Within r²SCAN, the In–S complex ($\mathrm{In_{Hf}}$–$\mathrm{S_{O}}$) in m-HfO$_{2}$ (lowest formation energy configuration for each q) (remark: not checked against measurements) is found to have a relaxation volume of the defect with charge +1, electron chemical potential at the VBM of 9.6 Å3, a relaxation volume of the defect with charge +1, electron chemical potential at the CBM of 10.4 Å3, a formation energy shift per percent of tensile biaxial (001) strain, q = +1, at E$_{F}$ = E$_{V}$ of -227 meV/% and a first derivative of the defect formation energy with respect to tensile strain, [100] uniaxial stress, q = +1, Fermi level pinned at the top of the valence band of -57 meV/%.
The C–C complex ($\mathrm{C_{B}}$–$\mathrm{C_{B}}$) in zinc-blende BN (lowest formation energy configuration for each q) was studied in DD-r²SCAN (remark: not checked against measurements), where its relaxation volume of the defect with charge +1, electron chemical potential at the VBM equals -0.1 Å3, its relaxation volume of the defect with charge +1, electron chemical potential at the CBM equals 0.5 Å3, its (dE_f/dε_∥)_min over orientations, (001) biaxial strain, tension positive, q = +1, E$_{F}$ = E$_{VBM}$ equals -21 meV/%, its (dE_f/dε_∥)_max over orientations, (001) biaxial strain, tension positive, q = +1, E$_{F}$ = E$_{VBM}$ equals 18 meV/%, its minimum ∂E$_{form}$/∂ε over orientations, uniaxial tension along [110] with lateral relaxation, charge state +1, Fermi level at E$_{v}$ equals -95 meV/% and its maximum strain derivative of the defect formation energy over orientations, uniaxial tension along [110], charge state +1, Fermi level at the VBM equals 81 meV/%.
Within r²SCAN, the Hf–Sr complex ($\mathrm{Hf_{Al}}$–$\mathrm{Sr_{La}}$) in rhombohedral perovskite LaAlO$_{3}$ (lowest formation energy configuration for each q) (remark: rough, as the host's stress is far from linear; not checked against measurements) is found to have a relaxation volume of the defect with charge 0 of 15.2 Å3, a strain derivative of the formation energy in charge state 0 under tensile biaxial strain in the (001) plane of -301 meV/%, a strain derivative of the defect formation energy for uniaxial stress along [100] (tensile strain positive), charge state 0, minimum over defect orientations of -74 meV/% and a strain derivative of the defect formation energy for uniaxial stress along [100] (tensile strain positive), charge state 0, maximum over defect orientations of -60 meV/%.
The Sc–vacancy complex ($\mathrm{Sc_{Mg}}$–$\mathrm{v_{O}}$) in MgO (Fm-3m) (lowest formation energy configuration for each q) was studied in HSE06 (remark: not checked against measurements), where its relaxation volume of the defect with charge +1, electron chemical potential at the VBM equals 6.2 Å3, its relaxation volume of the defect with charge +1, electron chemical potential at the CBM equals 16.5 Å3, its (dE_f/dε_∥)_min over orientations, (001) biaxial strain, tension positive, q = +1, E$_{F}$ = E$_{VBM}$ equals -92 meV/%, its (dE_f/dε_∥)_max over orientations, (001) biaxial strain, tension positive, q = +1, E$_{F}$ = E$_{VBM}$ equals -79 meV/%, its minimum ∂E$_{form}$/∂ε over orientations, uniaxial tension along [110] with lateral relaxation, charge state +1, Fermi level at E$_{v}$ equals -44 meV/% and its maximum strain derivative of the defect formation energy over orientations, uniaxial tension along [110], charge state +1, Fermi level at the VBM equals -38 meV/%.